Simulation summary

tetragonal Tl$_{2}$HgGeTe$_{4}$ (space group I-42m)
functional: r2SCAN+SOC
remark: The undoped crystal's own electrons and holes change the coefficient by 10 μV/K or more up to 10¹⁹ per cm³ at 300 K, up to 10²⁰ at 600 K and up to 10²⁰ at 900 K, and the second set's often at heavier doping and lower temperature too. Those values, of which some even have their sign reversed, hang on the gap, and on giving electrons and holes the same relaxation time. r2SCAN usually makes a gap too narrow. HSE06 gives these bands a gap of 0.32 eV
thermopower S (undoped, a direction, 300 K): -108 uV/K
thermopower S (undoped, a direction, 600 K): -96 uV/K
thermopower S (undoped, a direction, 900 K): -102 uV/K
c-axis Seebeck coefficient α$_{c}$ (undoped, T = 300 K): -300 uV/K
c-axis Seebeck coefficient α$_{c}$ (undoped, T = 600 K): -225 uV/K
c-axis Seebeck coefficient α$_{c}$ (undoped, T = 900 K): -188 uV/K

anhydrite (CaSO4) (space group Cmcm)
functional: DFT (r2SCAN)
average frequency weighted by the Ca partial VDOS: 207 cm-1
average frequency weighted by the S partial VDOS: 693 cm-1
average frequency weighted by the O partial VDOS: 509 cm-1